## O vacancy near the amorphous SiO<sub>2</sub>/amorphous InGaZnO<sub>4</sub> interface (model 2), 3.4 Å into the amorphous InGaZnO4 from interface 2, total charge 0, reaction: the O vacancy + H2 → 2 H on its cations
r2SCAN + transition-state theory with a kT/h prefactor results
remark: one path at one site in one model; not checked against measurements
log10 of the ZPE-corrected forward rate constant in s⁻¹ at 125 °C: 7.4
log10 of the ZPE-corrected forward rate constant in s⁻¹ at 400 °C: 9.9
log10 of the reverse-reaction rate per second with zero-point vibrational energy correction, 125 °C: 3.1
log10 of the reverse-reaction rate per second with zero-point vibrational energy correction, 400 °C: 7.3

## a Si dangling bond (backed by two N and one O) near the interface of Si2N2O on Si(001), 3.5 Å into the amorphous Si2N2O from interface 1, total charge 0, reaction: Si-H + H′2 → Si-H′ + HH′
RPBE + transition-state theory with a kT/h prefactor results
remark: one path at one site in one model; not checked against measurements
log10 of the ZPE-corrected forward rate constant in s⁻¹ at 125 °C: -10.2
log10 of the ZPE-corrected forward rate constant in s⁻¹ at 400 °C: -0.5
log10 of the reverse-reaction rate per second with zero-point vibrational energy correction, 125 °C: -18.9
log10 of the reverse-reaction rate per second with zero-point vibrational energy correction, 400 °C: -5.7

## SiO<sub>2</sub>/Si<sub>0.5</sub>Ge<sub>0.5</sub>(001) interface with the Si<sub>0.5</sub>Ge<sub>0.5</sub> strained to Si, Si dangling bond (backed by two Si and one Ge, a model of the Pb1 centre) near the interface, 1.0 Å into the Si0.5Ge0.5 from interface 1, total charge +1, reaction: Si-H + H in a bond of the channel → bare Si + H2
HISS + transition-state theory with a kT/h prefactor results
remark: one path at one site in one model; the reactants have a lower arrangement; the same calculation in HSE06 missed its lab check
log10 of the ZPE-corrected forward rate constant in s⁻¹ at 125 °C: 3.8
log10 of the ZPE-corrected forward rate constant in s⁻¹ at 400 °C: 7.8

## regular homopolar Ge-Ge bond near the GeO<sub>2</sub>/Ge(001) interface, 1.1 Å into the Ge from interface 1, total charge 0, reaction: Ge-Ge + H2O → Ge-OH + H-Ge
r2SCAN+rVV10 + transition-state theory with a kT/h prefactor results
remark: one path at one site in one model; an end point may not be fully relaxed; not checked against measurements
log10 of the ZPE-corrected forward rate constant in s⁻¹ at 125 °C: -16.2
log10 of the ZPE-corrected forward rate constant in s⁻¹ at 400 °C: -4.1
log10 of the reverse-reaction rate per second with zero-point vibrational energy correction, 125 °C: 1.6
log10 of the reverse-reaction rate per second with zero-point vibrational energy correction, 400 °C: 6.4

## SiO2 on Si(001) (model 3), Si dangling bond (backed by three Si, a model of the Pb1 centre) near the interface, 1.0 Å into the Si from interface 1, total charge 0, reaction: Si• + H2 → Si-H + H
r2SCAN+rVV10 + transition-state theory with a kT/h prefactor results
remark: one path at one site in one model; the same calculation in HSE06 missed its lab check
log10 of the ZPE-corrected forward rate constant in s⁻¹ at 125 °C: -0.9
log10 of the ZPE-corrected forward rate constant in s⁻¹ at 400 °C: 5.0

## defect-free O site near the all-amorphous interface of Al<sub>2</sub>O<sub>3</sub> on In<sub>3</sub>GaZn<sub>2</sub>O<sub>8</sub>, 3.2 Å into the amorphous Al2O3 from interface 1, total charge +1, reaction: O-H → H on another O, sought towards the channel's middle
HSE06 + transition-state theory with a kT/h prefactor results
remark: one path at one site in one model; an end point may not be fully relaxed; not checked against measurements
log10 of the ZPE-corrected forward rate constant in s⁻¹ at 125 °C: 10.1
log10 of the ZPE-corrected forward rate constant in s⁻¹ at 400 °C: 11.5

## V_O near the a-Al<sub>2</sub>O<sub>3</sub>/a-InGaZnO<sub>4</sub> interface, 2.0 Å into the amorphous Al2O3 from interface 1, total charge +2, reaction: H in the O vacancy + H on a nearby anion → the vacancy + H2
HISS + transition-state theory with a kT/h prefactor results
remark: one path at one site in one model; not checked against measurements
log10 of the ZPE-corrected forward rate constant in s⁻¹ at 125 °C: -7.1
log10 of the ZPE-corrected forward rate constant in s⁻¹ at 400 °C: 1.3
log10 of the reverse-reaction rate per second with zero-point vibrational energy correction, 125 °C: 7.3
log10 of the reverse-reaction rate per second with zero-point vibrational energy correction, 400 °C: 9.8

## dangling bond on an In atom bonded to two P and one O, close to the interface of In-terminated InP(001) with Al<sub>2</sub>O<sub>3</sub>, 0.5 Å into the InP from interface 1, the upper cation-terminated (001) face of InP against Al2O3, total charge 0, reaction: In• + H2 → In-H + H
r2SCAN+rVV10 + transition-state theory with a kT/h prefactor results
remark: one path at one site in one model; the released atom ends up bonded, not free; not checked against measurements
log10 of the ZPE-corrected forward rate constant in s⁻¹ at 125 °C: -1.1
log10 of the ZPE-corrected forward rate constant in s⁻¹ at 400 °C: 4.8

## threefold-coordinated Ge atom bonded to three Si atoms near the interface of strain-relaxed Si<sub>0.75</sub>Ge<sub>0.25</sub>(001) with SiO<sub>2</sub>, 0.5 Å into the Si0.75Ge0.25 from interface 2, total charge +1, reaction: Ge-H + H on an anion → bare Ge + H2
HISS + transition-state theory with a kT/h prefactor results
remark: one path at one site in one model; the same calculation in HSE06 missed its lab check
log10 of the ZPE-corrected forward rate constant in s⁻¹ at 125 °C: 8.1
log10 of the ZPE-corrected forward rate constant in s⁻¹ at 400 °C: 10.3
log10 of the reverse-reaction rate per second with zero-point vibrational energy correction, 125 °C: 10.4
log10 of the reverse-reaction rate per second with zero-point vibrational energy correction, 400 °C: 11.6

## O vacancy near the interface of an amorphous SiO<sub>2</sub> layer on a MoS<sub>2</sub> monolayer, 2.5 Å into the amorphous SiO2 from interface 1, total charge 0, reaction: Si-Si + HF → Si-F + H-Si
RPBE + transition-state theory with a kT/h prefactor results
remark: one path at one site in one model; not checked against measurements
log10 of the ZPE-corrected forward rate constant in s⁻¹ at 125 °C: 2.1
log10 of the ZPE-corrected forward rate constant in s⁻¹ at 400 °C: 6.8
log10 of the reverse-reaction rate per second with zero-point vibrational energy correction, 125 °C: -28.7
log10 of the reverse-reaction rate per second with zero-point vibrational energy correction, 400 °C: -11.5

## a Si dangling bond (backed by two Si and one O) near the interface of HfO2/SiO2 on Si(001), 0.6 Å into the Si from interface 1, the upper (001) face of Si against SiO2, total charge 0, reaction: Si• + HF → Si-F + H
HSE06 + transition-state theory with a kT/h prefactor results
remark: one path at one site in one model; the molecule starts bonded to another atom; the released atom ends up bonded, not free; not checked against measurements
log10 of the ZPE-corrected forward rate constant in s⁻¹ at 125 °C: -7.8
log10 of the ZPE-corrected forward rate constant in s⁻¹ at 400 °C: 0.9

## N_2O≡Si dangling bond near the Si(001)/Si<sub>4</sub>O<sub>5</sub>N<sub>2</sub> interface, 1.9 Å into the amorphous Si4O5N2 from interface 1, total charge 0, reaction: Si-H + H2O → Si-OH + H2
HISS + transition-state theory with a kT/h prefactor results
remark: one path at one site in one model; not checked against measurements
log10 of the ZPE-corrected forward rate constant in s⁻¹ at 125 °C: -11.1
log10 of the ZPE-corrected forward rate constant in s⁻¹ at 400 °C: -1.0
log10 of the reverse-reaction rate per second with zero-point vibrational energy correction, 125 °C: -21.4
log10 of the reverse-reaction rate per second with zero-point vibrational energy correction, 400 °C: -7.2